* lithium barium fluoride [P6₃/mmc]: r²SCAN atomic volume 12.7 Å^3/atom
* chromium tungsten oxide Cr₁₁WO₁₈ [P3]: r2SCAN+U calculated density 5.83 g/cm^3, energy relative to the most stable decomposition products 34 meV per atom
* Pt2Te3 [P21/m]: r2SCAN+D4 formation enthalpy -0.37 eV atom⁻¹
* Pb2TeBr2 [P-3m1]: HSE06 computed smallest valence-to-conduction band separation at the same k-point 2.24 eV
* cesium copper protactinium sulfide Cs₂CuPaS₄ [Fddd]: HSE06 computed smallest valence-to-conduction band separation at the same k-point 2.36 eV
* Y₂BiO₃Br₃ [C2/m]: r2SCAN+rVV10 atomic volume 20.4 Å^3/atom
* V5MoSi2 [P42/mcm]: PBE net spin moment 0.00 Bohr magnetons per atom
* Hg₃O₂Cl₂ [P1̄]: r2SCAN+rVV10 formation enthalpy -0.59 eV atom⁻¹
* rubidium thorium bromide Rb₂ThBr₆ [P3̄m1]: r2SCAN+rVV10 formation enthalpy -2.02 eV atom⁻¹
* lithium hexafluorosilicate [R3]: HSE06 computed smallest valence-to-conduction band separation at the same k-point 10.86 eV, calculated density 2.80 g/cm^3, energy relative to the most stable decomposition products 29 meV per atom [experiment: Li2SiF6 (hexagonal, P321): density 2.8 g/cm³]
* sodium uranium vanadium oxide NaUVO₆ [P3]: r²SCAN calculated density 5.57 g/cm^3, energy relative to the most stable decomposition products 120 meV per atom, cohesion energy 5.87 eV atom⁻¹
* La-Mg-Pd-Al compound La₂Mg₂Pd₉Al₆ [R3̄m]: PBE calculated density 7.20 g/cm^3, cohesion energy 4.26 eV atom⁻¹, DOS(EF) 0.44 per eV per atom
* Sr(OH)Cl·H₂O [Cm]: r²SCAN formation enthalpy -1.77 eV atom⁻¹
* cesium chromium thorium oxide Cs₂Cr₃ThO₁₂ [R32]: r²SCAN net spin moment 0.00 Bohr magnetons per atom
* AcRuO3 [Pm-3m], double counting: following, kelvin: 600: PBEsol+DMFT at 600 K, paramagnetic PM-state E_gap (DMFT) 0.0 eV, ratio of the DMFT effective mass to the band mass 1.7, γ per formula unit (DMFT) 13.2 mJ/(mol K²), maximum single-axis long-lived local moment of the paramagnetic phase from DMFT 0.4 Bohr magnetons, largest DMFT instantaneous on-site magnetic moment (z component) 1.34 Bohr magnetons
* V-Ru-Os compound V₆RuOs [Pm3̄]: r²SCAN net spin moment 0.00 Bohr magnetons per atom